First-principles data

| Crystal | Space group | Case | Functional | Result |
|---|---|---|---|---|
| Rb2Zn5As4 | Cmcm | - | r2SCAN meta-GGA | density-of-states mass of conduction electrons 0.25 m_e; Nc at 300 K 3.1e+18 cm⁻³; energy of the next conduction band above the lowest one 0.47 eV; effective mass (holes) 0.49 m_e; density-of-states mass md* for holes 1.3 m_e; NV (300 K) 3.9e+19 cm⁻³ |
| rhombohedral Zr₃Ni₈Cu | R3m | - | r2SCAN meta-GGA | elastic stiffness constant C11 311 GPa; elastic stiffness constant C12 133 GPa; elastic stiffness constant C13 118 GPa; elastic stiffness constant C33 308 GPa; elastic stiffness constant C44 72.1 GPa; elastic stiffness constant C14 -9.3 GPa |
| monoclinic KSeH | P2₁/m | - | r2SCAN+rVV10 | energy above hull (E_hull) 0.0 meV atom⁻¹; crystal binding energy relative to isolated atoms 2.81 eV atom⁻¹; crystal density 2.65 g/cc |
| orthorhombic Sc₃ZrPt₂ | Pmc2₁ | - | r2SCAN meta-GGA | mean Bader charge on scandium atoms 1.51 e; mean Bader charge on zirconium atoms 1.40 e; mean Bader charge on platinum atoms -2.96 e |
| Y5HfZn6 | Immm | - | r2SCAN meta-GGA | resistivity–mean free path product along the worst axis 26.1 ×10⁻¹⁶ Ω m²; current spin polarization -12 % |
| rhombohedral ScInS₂ | R3̄m | - | r2SCAN meta-GGA | in-plane (ab) electron effective mass 0.85 m_e; effective electron mass in the c direction 0.88 m_e |
| Li2YScS4 | P2/m | - | r2SCAN meta-GGA | calculated bandgap energy 2.1 eV |
| C10H14N4O4S | Fdd2 | - | r2SCAN+rVV10 | elastic stiffness constant C11 27.2 GPa; elastic stiffness constant C12 8.4 GPa; elastic stiffness constant C13 16.5 GPa; elastic stiffness constant C22 34.0 GPa; elastic stiffness constant C23 18.1 GPa; elastic stiffness constant C33 32.5 GPa |
| monoclinic Na₃TiCl₆ | P2₁/c | - | HSE06 hybrid DFT | calculated bandgap energy 2.7 eV |
| rhombohedral YRuRh₂Ga₄ | R3̄m | 99Ru Mössbauer resonance | r2SCAN meta-GGA | Ru isomer shift δ (vs. Ru metal) -0.66 mm/s; nuclear quadrupole coupling constant of ruthenium -0.19 mm/s; electric field gradient Vzz at Ru -2.44 ×10²¹ V/m²; asymmetry parameter of the electric field gradient at Ru 0.00 |
| rhombohedral Sc₄Cu₂ZnAl | R3̄m | - | r2SCAN meta-GGA | calculated bandgap energy 0.0 eV |
| La2IrTe | R-3m | - | r2SCAN+rVV10 | average interband ε₂ between 800 and 2500 nm 5.5 |